Computed values

Compound; System; Method; Remark; Maximum total electron-impact ionization cross section [Å²]; Electron energy E_max at peak ionization cross section [eV]
gaseous ZrF4(PMe3); name: tetrafluoro(trimethylphosphine)zirconium; binary-encounter-Bethe (BEB) theory on Hartree-Fock orbitals with an ωB97M-V threshold; "not checked against measurements; Hartree-Fock's electronic state may differ from DFT's"; 17.7; 93